Calculated properties

At the HSE06 on r2SCAN geometries level, an H atom (neighbours Zn at 1.76 Å (which has 3 O), In at 1.82 Å (4 O); nearest O at 2.58 and 2.67 Å) at an O vacancy holding one H (charge +1; as H on metal; the missing O was bonded to 3 In and 1 Zn; nearest metals In at 1.8 Å, In at 2.5 Å, In at 2.8 Å, In at 2.9 Å and Zn at 3.0 Å) in low-density non-crystalline InGaZnO₄ (mass density 5.53 g/cm³) (remark: such values missed their lab check, which had only other elements; a learned potential made the glass) shows a ²H quadrupole coupling C_Q (eQV_zz/h) of 0.067 MHz and a quadrupolar asymmetry parameter ηQ of 0.26.

According to transition-state theory on r2SCAN+rVV10, the etch step (*O)3Si(CH3) + HF(g) → (*O)2SiF(CH3) + *OH (HF breaking the Si-O back bond) on α-cristobalite SiO₂(101) slab terminated by 4.9 single Si–OH groups per nm² of surface (1.63 nm² supercell) (remark: this method missed its lab check on barriers) has a decadic logarithm of the barrier-crossing frequency per vacant site in s⁻¹ from the gas at 1 Torr and 25 °C of -13.6, a decadic logarithm of the barrier-crossing frequency per vacant site in s⁻¹ from the gas at 1 Torr and 250 °C of -6.8, a decadic logarithm of the barrier-crossing frequency per vacant site in s⁻¹ from the gas at 1 Torr and 600 °C of -3.1, a decadic logarithm of the barrier-crossing rate constant in s⁻¹ from the adsorbed state at 25 °C of -13.5, a decadic logarithm of the barrier-crossing rate constant in s⁻¹ from the adsorbed state at 250 °C of -2.5 and a decadic logarithm of the barrier-crossing rate constant in s⁻¹ from the adsorbed state at 600 °C of 3.4.